Computed values

## Mg2ScSn (P4/mmm), +1.2% biaxial strain in the (001) plane
CHGNet 0.3.0 (machine-learned potential) results
lowest optical phonon at the zone centre (negative if imaginary): 30.60 cm⁻¹

## SrIrAl4Si2 (P4/mmm)
HSE results
remark: without LO-TO splitting
highest zone-center phonon frequency: 440 cm-1